First-principles data

We ran DFT (r2SCAN) on Cd$_{3}$Se$_{2}$Te$_{2}$Zn (Amm2) and found that its m$_{e}$* is 0.09 m0. When RuTiV$_{2}$ (F-43m) (under an applied pressure of 9 GPa) is calculated with hybrid DFT (HSE06) (remark: without LO-TO splitting), the ω$_{max}$(Γ) is 308 cm-1. We ran PET-MAD-S 1.6 (machine-learned potential) on Ba2SrPbS4 (P2/m) (remark: without LO-TO splitting) and found that its ω$_{max}$(Γ) is 240 cm-1. We ran hybrid DFT (HSE06) on AlGeSc$_{2}$Si (Imm2) and found that its calculated VBM–CBM gap is 0.00 eV. We ran PBEsol+D3(BJ) on Cs$_{2}$P$_{2}$Si (Ibam) and found that its formation energy is -0.56 eV/atom. When Al$_{3}$AsInSb$_{3}$ (R3m) is calculated with DFT-PBEsol, the bulk elastic modulus is 53 GPa. When As$_{2}$Cd$_{2}$PSbSi$_{2}$ (C2) (ε_[010] = +2%, uniaxial) is calculated with mBEEF, the average volume per atom is 24.7 Å^3/atom. We ran DFT-PBEsol on Au$_{2}$BiIn (Pm) and found that its minimum first-shell distance around Au is 2.849 Å and its maximum first-shell bond length around gold is 3.317 Å. We ran DFT-PBEsol on AsCa$_{2}$MgP (Cmc2$_{1}$) and found that its orientationally averaged effective hole mass (harmonic average) is 1.674 m0, its polycrystalline shear modulus in the Voigt-Reuss-Hill approximation is 31.92 GPa, its E$_{VRH}$ is 78.91 GPa, its ν$_{H}$ is 0.236 and its polycrystalline longitudinal sound velocity is 5.619 km/s. We ran GFN1-xTB (tight binding) on Ti6SeO5 (P-62m) (+1% biaxial strain in the (10-10) plane) (remark: without LO-TO splitting) and found that its ω$_{max}$(Γ) is 355 cm-1. When AgSnGaF6 (P3) (+3% biaxial strain in the (0001) plane) is calculated with DFT (LDA), the calculated VBM–CBM gap is 3.34 eV. When AlPdRhZn (P4mm) (uniaxial ε_[110] = +3%, ε$_{⊥}$ = 0) is calculated with PET-MAD-S 1.6 (machine-learned potential), the total energy per atom referenced to zero strain is 9.902 meV/atom and the uniaxial stress σ (positive in tension) is 7.532 GPa.